Simulation summary

According to DD-PBE0 on HSE06 geometries, Hg_Ti in rutile titanium dioxide in No. 136 (charge -1, spin 1/2, about Ci symmetry, nucleus: O with 2 Ti at 1.83 to 1.86 Å and 1 Hg at 2.31 Å, 2.31 Å from the atom with the most spin, mean of 2 alike) (remark: this charge is never the stable one) has a ¹⁷O isotropic hyperfine coupling constant of -0.70 MHz, a ¹⁷O anisotropic HFCC A_aniso (A∥ = A_iso + 2A_aniso) of -5.23 MHz, a C_Q(¹⁷O) of -2.00 MHz and a net spin within the atom's Voronoi cell of 0.029 electrons.
At the r2SCAN level, a Ga atom (bonded to 4 O; to 5 O without the defect; 2.52 Å from the defect) at interstitial H (charge -1; as a hydroxyl; nearest metals Ga at 2.5 Å, Ga at 2.5 Å, Ga at 2.5 Å, Ga at 2.6 Å and In at 2.8 Å) in amorphous ternary oxide containing indium and gallium in a mole ratio of 1 to 2 (remark: such values missed their lab check; a learned potential made the glass; metals trap two of the electrons, and in HSE06 such forms are almost never as stable as charge +1; includes a lasting rearrangement of the glass) shows a ⁷¹Ga quadrupolar coupling constant C_Q of -14.8 MHz and an asymmetry η_Q of the quadrupole coupling tensor of 0.40.
At the optB88-vdW//rev-vdW-DF2 level, the reaction AlH(CH3)2* → AlH(CH3)* + CH3* on Al-terminated θ-CuAl2(001) precovered with 2.2 dmap per nm² (1.83 nm² cell, dmap: 1-dimethylamino-2-propoxide) (remark: this method puts whole depositions too far uphill; the layer rearranges into a higher form than its reference, and a lower one may exist; the surface itself rearranges) shows an energy change of the surface reaction, each species adsorbed on its own of -0.16 eV.
At the PBEsol level, platinum dialuminide in No. 225 (fluorite-type structure, under a constant hydrostatic pressure of 4 GPa, in tension along [100], other stresses relaxed, stress and strain counted from the hydrostatic state) (remark: not checked against measurements; in r2SCAN an instability sets in before the peak) shows an ideal tensile strength (ITS, first local maximum in true stress) of 42.3 GPa and a nominal tensile strain at the stress maximum of 55 %.
At the r2SCAN+rVV10//rev-vdW-DF2 level, gaseous CuC9H19N2O in the saturated vapor over solid Cu2(C9H19N2O)2 (C9H19N2O has SMILES CCOC(=NC(C)C)[N-]C(C)C) (molecular crystal, space group P21/c, 2 formula units per primitive cell) (remark: the same calculation in rev-vdW-DF2 missed its lab check on differences between like compounds; melting and decomposition are ignored; a very soft mode may overstate the entropy and pressure) shows a y_i at T_sat(1 Torr) of 3.9e-22.
According to HSE06 on r2SCAN geometries, an O atom (bonded to 2 In and 2 Zn; 3.81 Å from the defect) at interstitial H (charge +1; as a hydroxyl; nearest metals Ga at 2.3 Å, Ga at 2.6 Å, In at 2.8 Å, Zn at 2.9 Å and In at 3.0 Å) in amorphous InGaZnO4 quenched at 3 K/ps (remark: such values missed their lab check; a learned potential made the glass; includes a lasting rearrangement of the glass) has a ¹⁷O quadrupolar coupling constant C_Q of -2.49 MHz.
At the HSE06 level, Au on Si's site next to Sb on Si's site in diamond cubic Si in Fd-3m (charge -1, spin 1/2, about Cs symmetry, nucleus: Si with 3 Si at 2.32 to 2.33 Å and 1 Au at 2.35 Å, 2.35 Å from the atom with the most spin) (remark: rough, as it's sensitive to the k-mesh; the isotropic part lacks core polarization) shows an eigenvalue of A(²⁹Si) closest to zero of 19.9 MHz, a middle principal silicon-29 HFC value by magnitude of 20.6 MHz and a ²⁹Si HF tensor principal value A_ii (largest in magnitude) of 21.7 MHz.
At the collision-limit rate theory on ωB97M-V//ωB97X-D3(BJ) level, the ligand-exchange pathway from HfH3Cl + BH3 to HfH4 + BH2Cl in the gas phase (remark: not checked against measurements; no saddle was found, and the real rate may be far lower; the pair may be trapped as a complex) shows a base-10 logarithm of an upper bound on the probability of reaction per collision (100 °C, high-pressure limit) of -17.6, a base-10 logarithm of an upper bound on the probability of reaction per collision (200 °C, high-pressure limit) of -14.0, a base-10 logarithm of an upper bound on the probability of reaction per collision (300 °C, high-pressure limit) of -11.6 and a base-10 logarithm of an upper bound on the probability of reaction per collision (400 °C, high-pressure limit) of -9.9.
At the rev-vdW-DF2 level, SiMe3(NMe2) adsorbed on Cu(100), with half a layer of Cl in fourfold hollows (c(2×2)) (coverage 0.99 per nm², intact) (remark: not checked against measurements) shows an E_slab+ads − E_slab − E_ads,free of -0.56 eV.
According to r2SCAN+rVV10, a C atom (in C9H17N2O3Ti; bonded to 3 H and N; one of 4 alike) of the adsorbed product of the step O-Ti(C5H5)(NMe2)2* + O3 → O-Ti(NMe2)2(C5H5O3)* (earlier: TiCp(NMe2)3 binds at O-H and loses NMe2 as HNMe2) on hydroxylated α-cristobalite SiO2(101) (single silanols, 4.9 OH/nm²) (coverage 0.61 per nm²) (remark: the product may have lower forms) has a shortest C–H bond length of 1.09 Å, a max. C-H bond distance of 1.10 Å, a length of the C–N bond of 1.45 Å and a height relative to the topmost heavy atom of the surface before adsorption of 2.0 Å.
According to r2SCAN+rVV10 on rev-vdW-DF2 geometries, an ordered monolayer of the thiol C4H10S (R-SH → RS* + H*, R = butyl, H* on a surface anion) on pristine (110) face of RuO2 (remark: this kind of calculation missed its lab check; r2SCAN+rVV10's magnetism here may be an artefact; at one density or more, without spin, though the layer may be magnetic) has a molecular areal density of lowest energy per molecule (candidates 2.55, 3.4 and 5.1) of 2.55 molecules/nm².
At the r2SCAN molecular dynamics level, the recoil ejection of O from the surface of (100) surface of TiN, initially bare, where 2.8 N per nm² are each replaced by 2 O (kick along the outward normal to the O atom, which has 1 O-Ti bond to the surface and is outermost, 0.71 nm² cell at 0 K, one trajectory after a recoil of 8.519 eV) shows a pull-back force on O at 5.66 fs of 6.74 eV/Å, a pull-back force on O at 12.96 fs of 3.07 eV/Å, a pull-back force on O at 20.58 fs of 2.03 eV/Å, a pull-back force on O at 31.89 fs of 1.22 eV/Å, a pull-back force on O at 45.88 fs of 0.51 eV/Å and a pull-back force on O at 59.19 fs of 0.24 eV/Å.
According to G0W0@ωB97X-D3(BJ)//ωB97X-D3(BJ), gaseous Al(CF3)Cl (name: chloro(trifluoromethyl)aluminium) (remark: not checked against measurements) has an electron binding energy of occupied level 13, numbered downward from the highest with degenerate levels taken together of 19.3 eV, an electron binding energy of occupied level 14, numbered downward from the highest with degenerate levels taken together of 19.8 eV, an electron binding energy of occupied level 15, numbered downward from the highest with degenerate levels taken together of 23.2 eV, an electron binding energy of occupied level 16, numbered downward from the highest with degenerate levels taken together of 25.4 eV, an electron binding energy of occupied level 17, numbered downward from the highest with degenerate levels taken together of 37.8 eV and an electron binding energy of occupied level 18, numbered downward from the highest with degenerate levels taken together of 40.3 eV.
At the optB86b-vdW level, a parallel bilayer of WSi2N4 in AbBcBbA BcCaCcB stacking (at -4% biaxial strain, sites lettered from the bottom, anions in capitals) (remark: not checked against measurements) shows an interlayer spacing d (between the facing atomic planes) of 2.988 Å, an electrostatic potential step Δφ across the slab (vacuum above minus below) of 87.7 mV, an interlayer shear mode of rigid layers of 13.1 cm^-1, a layer-breathing phonon frequency with the layers treated as rigid of 27.3 cm^-1 and an average electrostatic potential at the top-layer atoms relative to the bottom-layer atoms of 85.1 mV.
According to r2SCAN ΔSCF on HSE06 geometries, a Hf atom (bonded to 6 O at 1.98 to 2.29 Å; 2.3 Å from the defect's centre; 0.5 Å into the amorphous HfO2 from the interface) at an O vacancy (charge +2; 0.9 Å into the amorphous InGaZnO4 from the interface) in a stack of amorphous HfO2 on amorphous InGaZnO4 (remark: atoms' shifts narrowly missed their lab check; one small model of the interface; includes a wider rearrangement of the stack; the frozen core made Hf's shifts 21% too large in test molecules) has a ΔBE(Hf 4f) vs. the interior mean of defect-free amorphous HfO2 of 0.53 eV.
According to r2SCAN with semicore states, an O atom (bonded to 2 Ga and 1 Zn at 1.85 to 1.94 Å) in amorphous Ga-Zn oxide (Ga:Zn = 2:1) (defect-free, quenched sample 7) (remark: such values missed their lab check; a learned potential made the glass) has a ¹⁷O quadrupolar coupling constant C_Q of 5.27 MHz.
According to r2SCAN, an O atom (neighbours Ga at 1.92 Å (which has 6 O), Ga at 2.04 Å (5 O), In at 2.12 Å (6 O), In at 2.28 Å (6 O)) in amorphous 1:4:1 indium-gallium-zinc oxide (defect-free, quenched sample 8) (remark: not checked against measurements; a learned potential made the glass) has an initial-state O 1s core-level binding energy shift relative to the O average in the defect-free film of -0.15 eV.
According to binary-encounter-Bethe (BEB) theory on G0W0 levels//ωB97X-D3(BJ), gaseous MoCp2Cl2 (name: dichlorobis(cyclopentadienyl)molybdenum) (remark: not checked against measurements) has a Maxwell-averaged electron ionisation rate coefficient ⟨σv⟩ at T_e = 2 eV of 2.1e-15 m³/s, a Maxwell-averaged electron ionisation rate coefficient ⟨σv⟩ at T_e = 3 eV of 1.3e-14 m³/s, a Maxwell-averaged electron ionisation rate coefficient ⟨σv⟩ at T_e = 5 eV of 6.8e-14 m³/s and a Maxwell-averaged electron ionisation rate coefficient ⟨σv⟩ at T_e = 10 eV of 3e-13 m³/s.
According to HSE06, Sr_Zr–Ta_Zr in monoclinic zirconia (charge -2, spin 1/2, about C1 symmetry, nucleus: O with 3 Zr at 2.07 to 2.36 Å and 1 Ta at 2.27 Å, 2.27 Å from the atom with the most spin) has a ¹⁷O A-tensor eigenvalue of smallest magnitude of 2.12 MHz, a ¹⁷O principal hyperfine coupling constant (middle by magnitude) of 4.25 MHz, a principal component of A(¹⁷O) with the largest absolute value of -6.99 MHz and a core contribution to the ¹⁷O Fermi contact term of 1.08 MHz.
According to rev-vdW-DF2, NO adsorbed on Ru(0001) with a precoverage of 5.9 CH3 nm⁻² (1.02 nm² cell) has a minimum bond length from adsorbed-species nitrogen to surface ruthenium of 2.02 Å and a N–O bond length in the adsorbate of 1.25 Å.
At the r2SCAN+rVV10 level, Rh on Cd's site in wurtzite CdSe in P63mc shows a Bader charge of the Rh atom in charge state +2 of 0.41 e, a Bader charge of the Rh atom in charge state +1 of 0.43 e and a Bader charge of the Rh atom in charge state 0 of 0.45 e.
According to rev-vdW-DF2//r2SCAN+rVV10, the reaction H2S → SH* + H* (dissociative adsorption) on bare monoclinic WO3(001) (1.08 nm² cell) (remark: r2SCAN+rVV10 missed its lab check on barriers) has an activation energy from the adsorbed state of 0.97 eV, a transition state energy with respect to the isolated reactants of 0.20 eV, an activation energy for the back reaction of -0.01 eV and an overall kinetic barrier (largest cumulative energy climb between any state and a later one) of 0.98 eV.
According to HSE06 ΔSCF on r2SCAN+rVV10 geometries, a Hf atom (bonded to 3 N and 5 C, and to Ge of the surface) of intact adsorbed HfCp(NMe2)3 on clean Si0.5Ge0.5(100)-p(2×2) with buckled dimers (coverage 0.82 per nm²) (remark: its lab check passed, but had no case like this; one random arrangement of the alloy; partly dissociated, with a bond stretched by over 18%; its calibration, in a metal, may not carry over; at best metastable, as a reacted form is lower; less sure for a transition metal in a compound) has a binding energy E_b of the hafnium 4f7/2 level with respect to the vacuum level of the surface without adsorbates (calibrated to one measured line) of 20.71 eV.
At the r2SCAN on HSE06 geometries level, La_Zr–H_i in zirconium silicate in No. 141 (charge -1, spin 1/2, about C1 symmetry, nucleus: La with 8 O at 2.31 to 2.57 Å, part of the defect, 3.74 Å from the atom with the most spin) (remark: hardly checked against measurements for such a metal; this charge is never the stable one; the isotropic part lacks core polarization) shows a ¹³⁹La isotropic hyperfine coupling constant of -0.68 MHz and an anisotropic ¹³⁹La hyperfine coupling constant b (A∥ = a + 2b) of 0.27 MHz.